Computed values

Cd2SeTe (space group P3m1)
functional: PBE0@PBE
theoretical maximum gap around the Fermi energy: 1.774 eV
theoretical HOMO-LUMO energy gap ΔE_HL: 1.774 eV